Simulation summary

* OH-terminated amorphous Al2O3 (7.2 OH nm⁻²), H2 adsorbed on a full inhibitor layer of benzenethiol (bound by PhSH + OH* → C6H5S* + H2O; 2.7 per nm²), 1.11 nm² supercell: r2SCAN+rVV10 (remark: includes a surface proton's move; one patch of a glass that a learned potential made; the reference surface relaxed to a lower form; the slab has a lower form) minimum H(molecule)–Al(surface) distance 2.43 Å, net Bader charge of the adsorbed molecule -0.01 e